Crystal  Symmetry  Case  Functional  Remark  Result
Co2NiCu  P21/m  +3% uniaxial strain along [100]  PBEsol  -  first-shell Co bond distance (max.) 2.564 Å; mean transverse strain ε_trans -0.825 %
AsH4Tl  C2, no. 5  -  PBEsol  without LO-TO splitting  top zone-centre optical mode 1961 1/cm
InSSbTe2  Cm, no. 8  -  HSE06  -  calculated band gap 0.0 eV
BaY2O2  I4/mmm  -  HSE06  -  calculated band gap 0.0 eV
CoHfSi2Ta  I-4m2, no. 119  -  LDA  -  electronic density of states near the Fermi level (within about 0.2 eV) 1.116 states/eV per atom; largest atomic spin magnetic moment 0.000 μ_B
Ge5S5SeSn  P3m1, no. 156  -  PBEsol  -  atomic volume 20 A^3/atom
Al4Ni5Ta  P4/mmm, no. 123  -  r2SCAN  -  volumetric mass density 7.939 g/cm3; nearest-neighbor distance averaged over all atoms 2.489 Å; length of lattice vector a 2.824 Å; unit cell dimension c 15.27 Å; mean first-shell distance ⟨R⟩ for the Ni site 2.581 Å
carbon diselenide  Pbcn, no. 60  under 3 GPa  r2SCAN+D3(BJ)  -  enthalpy difference with respect to the P42/mnm structure -19.14 meV/atom
Sc3AlN4  P2/m  -  r2SCAN  -  total-energy difference E − E(ordered P21/m) 24.70 meV/atom
ReSe4V  Cm, no. 8  under 4 GPa  HSE06+D3(BJ)  -  electronic density of states near the Fermi level (within about 0.2 eV) 0.224 states/eV per atom
Cd2SnGeAs4  I-42m  +4.5% shear strain between [110] and [001]  PBEsol  -  calculated band gap 0.0 eV
ScHfTaO6  P-31c  -  HSE06  -  calculated smallest direct gap 5.435 eV